{"compound": "amorphous SiO2 with 4.1 OH per nm²", "system": "reaction [C2H3O2]* + Ta(NMe2)5 → NMe2* + [C2H3O2]Ta(NMe2)4 (Ta(NMe2)5 = pentakis(dimethylamido)tantalum) at a full inhibitor layer of acetic acid (bound by AcOH + OH* → C2H3O2* + H2O; 3.4 per nm²), less one molecule per cell,, 1.45 nm² cell", "method": "rev-vdW-DF2//r2SCAN+rVV10", "remark": "not checked against measurements; an unconfirmed saddle; one patch of a glass that a learned potential made; the slab has a lower form", "saddle-point energy relative to the isolated reactants [eV]": 0.75, "ΔE‡ (from the adsorbed state) [eV]": 1.47}
{"compound": "amorphous Al2O3 film surface with an areal OH density of 7.2/nm²", "system": "reaction O-H* + SiMe2(nOct)(NMe2) → O-SiMe2(nOct)* + HNMe2 (SiMe2(nOct)(NMe2) = (dimethylamino)dimethyl(octyl)silane), supercell area of 2.22 nm²", "method": "r2SCAN+rVV10", "remark": "this method missed its lab check on barriers; a lower path may exist; one patch of a glass that a learned potential made; the slab has a lower form", "saddle-point energy relative to the isolated reactants [eV]": -0.58}
{"compound": "clean Ru(0001)", "system": "reaction Hf(NMe2)4 → Hf(NMe2)3* + NMe2* (Hf(NMe2)4 = tetrakis(dimethylamido)hafnium) at a full inhibitor layer of hexamethyldisilazane (bound by SiMe3(NHSiMe3) → Si2C6H18N* + ½ H2; 1.9 per nm²), supercell area of 1.57 nm²", "method": "optB88-vdW//r2SCAN+rVV10", "remark": "not checked against measurements; an unconfirmed saddle; the inhibitors move aside, over an unknown barrier", "saddle-point energy relative to the isolated reactants [eV]": 0.51, "ΔE‡ (from the adsorbed state) [eV]": 1.34, "shift of the transition-state energy by the inhibitor, inhibited less uninhibited surface, each at its best site [eV]": 3.07}
{"compound": "amorphous Si3N4 with 4.3 NH2 and 4.3 NH per nm²", "system": "reaction N-H* + Ru(EtCp)2 → N-Ru(EtCp)* + EtCpH (Ru(EtCp)2 = bis(ethylcyclopentadienyl)ruthenium) at a full inhibitor layer of dichlorodimethylsilane (bound by SiMe2Cl2 + H* → SiC2H6Cl* + HCl; 2.6 per nm²), 1.16 nm² cell", "method": "optB88-vdW//r2SCAN+rVV10", "remark": "not checked against measurements; a higher saddle may lie on the way; an unconfirmed saddle; its edge-sharing tetrahedra may be unusually reactive; one patch of a glass that a learned potential made; the slab has a lower form", "saddle-point energy relative to the isolated reactants [eV]": 3.01, "ΔE‡ (from the adsorbed state) [eV]": 4.11, "shift of the transition-state energy by the inhibitor, inhibited less uninhibited surface, each at its best site [eV]": 1.72}
{"compound": "clean W(110)", "system": "reaction Hf(NMe2)4 → C8H23HfN4* + H* (by C-H scission; Hf(NMe2)4 = tetrakis(dimethylamido)hafnium) at a full inhibitor layer of 1-hexyne (bound by BuCCH → C6H9* + ½ H2; 5.4 per nm²), less one molecule per cell,, supercell area of 1.48 nm²", "method": "r2SCAN+rVV10", "remark": "not checked against measurements", "saddle-point energy relative to the isolated reactants [eV]": 1.00, "ΔE‡ (from the adsorbed state) [eV]": 1.58, "shift of the transition-state energy by the inhibitor, inhibited less uninhibited surface, each at its best site [eV]": 4.62}